a mean-field microkinetic model on r2SCAN+rVV10//rev-vdW-DF2 (worse than guessing on published processes) predicts that thermal ALD of MoSi2 on Mo/Si-terminated tetragonal MoSi2(110) from Mo(CO)6, then SiH2I2 (doses: 10 Pa for 2 s then 100 Pa for 10 s, with 5 s purges) (remark: this model missed its lab check; growth from the precursor alone may be false; the model has no sink for the precursor's carbon, so any that stays limits growth; some by-products' volatility is assumed; no growth of MoSi2, with solid SiC favoured; that may be false, as this functional puts deposition too far uphill) has a net GPC (Mo, 100 °C) of 0.00 atoms/nm² and a net GPC (Si, 100 °C) of 0.00 atoms/nm².

a mean-field microkinetic model on RPBE//rev-vdW-DF2 (worse than guessing on published processes) gives thermal ALD of Mo2N on Mo/N-terminated β-Mo2N(001) from MoF5, then NH3, then H2 (doses: 10 Pa for 2 s then 100 Pa for 10 s then 100 Pa for 10 s, with 5 s purges) (remark: this model missed its lab check; the model lacks some of a nitride's states, so a lack of growth may be false; growth from the precursor alone may be false; saturation is unsure, as dense layers rebuild the surface; no growth of Mo2N; that may be false, as this functional puts deposition too far uphill; a gap in growth may be false, as a full layer can jam in the model) a net GPC (Mo, 400 °C) of -0.021 atoms/nm² and a net GPC (N, 400 °C) of -0.0066 atoms/nm².